| Crystal | Space group | Case | Functional | Remark | Result |
|---|---|---|---|---|---|
| B4N3P | R-3m, rhombohedral | two-dimensional structure, 3-layer slab | PBE+D3(BJ) | doubtful | valence band maximum below the vacuum level 5.76 eV |
| Bi3SbS3Te3 | Pm, monoclinic | two-dimensional structure, 2-layer slab | PET-MAD-S 1.6+D3(BJ) (machine-learned potential) | - | energy of cleavage 0.33 J m-2 |
| Au2WS4 | P-42m, tetragonal | - | DFT-LDA | doubtful: it includes the strain energy of another functional's geometry | formation energy from the elements -0.28 eV per atom |
| NbSi6C7 | R3m, rhombohedral | Si-site P (P_{Si}) (site 5 of 6), x_P = 16.7% | DFT (PBE) | - | DOS within ~0.4 eV of EF 0.210 states/eV per atom |